Crystal & Symmetry & Case & Method & Remark & Result \\
\hline
MnFePd₂PtNi₃ & Pmmm & - & PBEsol+DMFT & - & largest long-lived d-shell local moment in the paramagnetic state 3.819 Bohr magnetons; maximum equal-time d-shell moment 3.939 Bohr magnetons \\
MnCu₃Te₄ & P4̄3m & neutral Cu-site vacancy, supercell of 32 atoms & PBEsol+DMFT & - & largest long-lived d-shell local moment in the paramagnetic state 3.207 Bohr magnetons; maximum equal-time d-shell moment 3.462 Bohr magnetons \\
MnPt₂Al (110) & P4/mmm & 16.1 Å slab & PBEsol+DMFT & not the ground state & largest long-lived d-shell local moment in the paramagnetic state 4.192 Bohr magnetons; maximum equal-time d-shell moment 4.257 Bohr magnetons \\
FeCo₅ (010) & Cmmm & 5.3 Å slab & PBEsol+DMFT & - & largest long-lived d-shell local moment in the paramagnetic state 2.205 Bohr magnetons; maximum equal-time d-shell moment 2.566 Bohr magnetons \\
CrCo₄Ga₃ & P4/mmm & neutral antisite Co on the Cr sublattice, supercell of 32 atoms & PBEsol+DMFT & - & largest long-lived d-shell local moment in the paramagnetic state 2.114 Bohr magnetons; maximum equal-time d-shell moment 2.806 Bohr magnetons \\
W₂RuIr & C2/m & - & PBEsol+DMFT & - & largest long-lived d-shell local moment in the paramagnetic state 0.104 Bohr magnetons; maximum equal-time d-shell moment 1.524 Bohr magnetons; m*/m_band 1.040 \\
CoNi2Cu & P4/mmm & - & PBEsol+DMFT & - & largest long-lived d-shell local moment in the paramagnetic state 1.076 Bohr magnetons; maximum equal-time d-shell moment 1.675 Bohr magnetons \\
La₃CoAl₃Sn₂ & P31m & neutral La-site vacancy, supercell of 27 atoms & PBEsol+DMFT & - & largest long-lived d-shell local moment in the paramagnetic state 0.376 Bohr magnetons; maximum equal-time d-shell moment 1.491 Bohr magnetons \\